Rb₂Na₂ThO₄ [No. 12], Pb substitutional on Na (Pb_Na), 1 in every 6 substituted | r2SCAN+rVV10 | substitution energy: 1.36 eV
Ti₂W₂Co₂NiPt [No. 65] | optPBE-vdW | volume: 13.8 Å³ per atom